DFT results

PBE gives Nb1 Ta1 V1 (Imma, no. 74) (-2.25% biaxial strain in the (001) plane) an energy difference ΔE with respect to the unstrained lattice of 15.13 meV per atom and an average in-plane stress (σxx + σyy)/2 (tensile > 0) of -6.344 GPa.